According to DFT (r2SCAN), an O atom (bonded to 1 In and 2 Ga at 1.84 to 2.11 Å) in a-InGaZnO (In:Ga:Zn = 1:3:2) (quenched, defect-free, sample ID 5) (remark: such values missed their lab check; a learned potential made the glass) has a quadrupole coupling C_Q of ¹⁷O of 5.41 MHz and a field-gradient asymmetry η of 0.50. At the rev-vdW-DF2//r²SCAN+rVV10 level, the reaction Ru(tmm)(CO)3 → Ru(tmm)(CO)3* (between the inhibitors; Ru(tmm)(CO)3 = tricarbonyl(trimethylenemethane)ruthenium) at a full inhibitor layer of trimethylamine (bound by NMe3 → C3H8N* + ½ H2; 3.2 per nm²), less one molecule per cell, on clean (0001) facet of Ru (1.57 nm² surface unit cell) (remark: not checked against measurements; other bonds change too) shows a reaction energy (from the separated reactants to the adsorbed products) of -2.81 eV. According to RPBE at r²SCAN's lattice, a nearest-neighbor Ag(Si)–H(i) pair in Si-I (defect charge -1, Cs point symmetry) has a bond length H-Si (at the defect, 64-site cell, one k-point) of 1.559 Å. At the HSE06 on r²SCAN geometries level, an O atom (bonded to 3 In and 1 Zn; 3.01 Å from the defect) at an O vacancy (charge +2; the missing O was bonded to 3 In; nearest metals In at 2.3 Å, In at 2.6 Å, In at 2.7 Å, Ga at 2.8 Å and Ga at 3.1 Å) in amorphous phase of InGaZnO4 (3 K/ps quench) (remark: such values missed their lab check; a learned potential made the glass) shows a quadrupole coupling C_Q of ¹⁷O of -3.06 MHz.